DFT results

one Ir atom on free-standing graphene with a divacancy whose 4 rim atoms each carry one H by r2SCAN+rVV10 (remark: this method missed its lab check) => transition-state energy relative to the isolated atom, for passage through the sheet -2.13 eV, E_f of the penetration transition state (μ_Ir = bulk Ir) 5.46 eV, ETS for penetration vs. adatom on the pristine sheet -0.93 eV
F⁻-mediated splitting of Sc(OH)2(H2O)-OSc(OH)2(H2O) (Sc2O3 model cluster) at its Sc–O bond under aqueous conditions, pathway with the entering group first bound to the metal, at 1 M etchant with 3 more explicit waters by ωB97M-V/SMD//B3LYP-D4 (remark: this method missed its lab check; includes the metal's uptake of water; the metal may hold too few waters; forms with a further bridge, which can be much lower, were left out) => reactant complex (RC) electronic energy relative to infinitely separated reactants -138.2 kJ/mol, ΔE_elec of TS1 (Sc-F formation) vs. separated reactants -102.9 kJ/mol, electronic energy of the pre-cleavage intermediate bearing a new non-water ligand on the metal, referenced to the free reactants -181.3 kJ/mol, electronic energy change from the isolated reactants to transition state 2 (Sc-O bond dissociation) -141.1 kJ/mol, relative electronic energy of the product complex (separated reactants set to zero) -140.8 kJ/mol
HNMe2 adsorbed on bare Cu(100), associative (non-dissociative) adsorption at 0.99 nm⁻² by rev-vdW-DF2 (remark: the same calculation in r2SCAN+rVV10 missed its lab check) => adsorption energy, negative when adsorption is favourable -0.96 eV
InGaZnO4 (amorphous, quench rate = 270 K/ps), Ga atom (bonded to 5 O; to 4 O without the defect; 3.30 Å from the defect) at an O vacancy (charge 0; the missing O was bonded to 2 In, 1 Ga and 1 Zn; nearest metals Zn at 1.8 Å, In at 1.9 Å, In at 2.7 Å, Ga at 3.3 Å and Ga at 3.5 Å) by LAK on r2SCAN geometries (remark: such values missed their lab check; a learned potential made the glass; includes a lasting rearrangement of the glass) => NQCC C_Q for Ga-71 -5.4 MHz
copper in place of an titanium atom in amorphous Ti38B25N37, averaged over sites by PBEsol on r2SCAN geometries (remark: not checked against measurements; a learned potential made the glass) => site-substitution energy against elemental bulk Cu and Ti 3.18 eV
an interstitial O2 molecule in amorphous In-Ga-Zn oxide (In:Ga:Zn = 5:1:6), at a site beside a void where it rests at charge 0 as a triplet O2 molecule, with O bonded to In at 2.64 Å, and O bonded to Zn at 2.29 Å, Zn at 2.38 Å by HISS (remark: a learned potential made the glass; not checked against measurements, and a related check on crystals missed; one site in one model; includes a lasting rearrangement of the glass) => correlation energy U including structural relaxation 0.03 eV
gas-phase reaction SiH3(SiMe3) → SiH3 + SiMe3 by ωB97M-V//PBE0-D3(BJ) => BDE_298 333.3 kJ/mol, ΔG_rxn at 298 K and 1 bar 285 kJ/mol, ΔG_rxn at 500 K and 1 bar 251 kJ/mol, ΔG_rxn at 700 K and 1 bar 219 kJ/mol
hydroxylated rutile SnO2(110), with 4.7 terminal OH and 4.7 bridging OH per nm², reaction OH* + CF3COOH → O2CCF3* + H2O (surface group's replacement), 1.29 nm² cell by HSE06-D3(BJ)//r2SCAN+rVV10 (remark: not checked against measurements; sensitive to the slab's thickness) => Ea from the adsorbed state 0.98 eV, relative energy of the transition state (zero = separated reactants) 0.13 eV, activation energy of the reverse reaction starting from the adsorbed products 0.89 eV